DFT results

PBEsol on r2SCAN+rVV10 geometries gives perovskite (SrZrO3)_8 containing 6 substitutional Ca at Sr positions (single SQS realization in space group P21/m, no external stress, a ≤ b ≤ c in the pseudocubic frame) (remark: not checked against measurements) a mean Z*aa(Zr) of 5.80 e, an average Zr Born charge Z* parallel to b of 5.82 e, an average c-axis Born charge of zirconium of 5.90 e, a mean Z*aa(O) of -2.72 e, an average O Born charge Z* parallel to b of -2.76 e and an average c-axis Born charge of oxygen of -2.79 e.
PBEsol on r2SCAN+rVV10 geometries gives a (111)-stacked superlattice of perovskite-structured SrTiO3 and SrZrO3 (alternating 1 and 3 cation layers, zero stress, space group P21/c, pseudocubic axes with a ≤ b ≤ c) (remark: not checked against measurements) a mean Z*aa(Zr) of 6.18 e, an average Zr Born charge Z* parallel to b of 6.16 e, an average c-axis Born charge of zirconium of 6.16 e, a mean Z*aa(O) of -2.91 e, an average O Born charge Z* parallel to b of -2.91 e and an average c-axis Born charge of oxygen of -2.91 e.
PBEsol on r2SCAN+rVV10 geometries predicts that anatase-structured TiO2–ZrO2 ordered as a (001) superlattice (1 and 1 cation planes in turn, stress-free, space group C2, the ideal anatase cell's axes a ≤ b) (remark: not checked against measurements) has a mean Z*aa(Zr) of 5.34 e, an average Zr Born charge Z* parallel to b of 5.34 e, an average c-axis Born charge of zirconium of 5.36 e, a mean Z*aa(Ti) of 6.07 e, an average Ti Born charge Z* parallel to b of 6.07 e and an average c-axis Born charge of titanium of 5.26 e.